Simulation summary

Zr4Mn3Fe3Co2 (space group P-6m2) (compare: elements) was studied in DFT (LDA), where its LDA equilibrium volume equals 13.06 Å3/atom, its E_f (LDA) equals -0.266 eV per atom and its maximum atomic moment m_max within the LDA equals 0.79 μ_B.